InGaTe2 (R3m) by PBE+D3(BJ) -> G<sub>Hill</sub> 15.83 GPa, isotropic Young's modulus in the Voigt–Reuss–Hill (VRH) scheme 39.18 GPa, elastic stiffness constant C<sub>11</sub> 59.32 GPa, elastic stiffness constant C<sub>12</sub> 15.97 GPa, elastic stiffness constant C<sub>13</sub> 12.65 GPa, elastic stiffness constant C<sub>33</sub> 32.69 GPa
orthorhombic Sn<sub>2</sub>Ag<sub>3</sub>Ni<sub>3</sub> (Pmm2) by PET-OMat-S (machine-learned potential) -> G<sub>Hill</sub> 24.87 GPa, isotropic Young's modulus in the Voigt–Reuss–Hill (VRH) scheme 69.03 GPa, Poisson's ratio ν<sub>H</sub> in the Hill approximation 0.388, polycrystalline longitudinal sound velocity 3.781 km/s, polycrystalline shear wave velocity 1.618 km/s, Debye temperature from elastic wave velocities 215.6 K
monoclinic VTiO<sub>4</sub> (Pc) by PET-OMat-S (machine-learned potential) -> G<sub>Hill</sub> 96.96 GPa, isotropic Young's modulus in the Voigt–Reuss–Hill (VRH) scheme 244.9 GPa
rhombohedral Zn<sub>3</sub>Cd<sub>2</sub>Te<sub>5</sub> (R3m) by Stillinger-Weber (force field) -> G<sub>Hill</sub> 20.58 GPa, isotropic Young's modulus in the Voigt–Reuss–Hill (VRH) scheme 54.21 GPa, elastic stiffness constant C<sub>11</sub> 84.47 GPa, elastic stiffness constant C<sub>12</sub> 37.89 GPa, elastic stiffness constant C<sub>13</sub> 31.60 GPa, elastic stiffness constant C<sub>33</sub> 74.81 GPa